{"formula": "In2IrBa", "sg": "R3m, #160", "case": "Zn substitutional on In (ZnIn) (site 2 of 2), 1 out of 16", "xc": "r2SCAN+D3(BJ)-ATM", "substitution energy E_sub [eV]": 0.42}
{"formula": "Cu5Ru", "sg": "Pm, #6", "xc": "PBEsol", "Debye temperature (elastic) [K]": 375.0}
{"formula": "GaAl4N5", "sg": "I-4", "case": "(100) surface, 7.0 Å film", "xc": "HSE06", "CBM depth below vacuum [eV]": 4.84}
{"formula": "Nb (columbium)", "sg": "Fd-3m, #227", "xc": "r2SCAN", "density of states within about 0.4 eV of the Fermi energy [states/eV per atom]": 1.006}
{"formula": "GaCoGe", "case": "(110) thin film, roughly 10 angstroms thick, using the ordered phase's crystallographic axes, outermost cobalt atoms replaced by nickel", "xc": "LDA", "workfunction [eV]": 4.92}
{"formula": "Hf4NiGe4", "sg": "C2/m", "case": "(110) surface, 10.4 Å film", "xc": "PBEsol", "workfunction [eV]": 4.54}
{"formula": "Zr5Ni2", "sg": "C2/c", "xc": "r2SCAN", "atomic volume [A^3/atom]": 20.0}
{"formula": "AlCd2AgTe4", "sg": "I-42m, #121", "case": "Bi substitutional on Te (BiTe), 1 out of 16", "xc": "r2SCAN+D3(BJ)", "remark": "doubtful: it includes the strain energy of another functional's geometry", "substitution energy E_sub [eV]": 1.96}